{"formula": "La1 Rh1 S3", "sg": "Pnma", "xc": "r²SCAN", "b-axis hole effective mass [m_e]": 0.73, "hole mass parallel to the c-axis [m_e]": 1.9, "m_h* along a [m_e]": 2.9}
{"formula": "Ga1 P1 Se4", "sg": "C2221", "xc": "r2SCAN+rVV10", "m_h* along a [m_e]": 0.51, "b-axis hole effective mass [m_e]": 0.70, "hole mass parallel to the c-axis [m_e]": 0.78}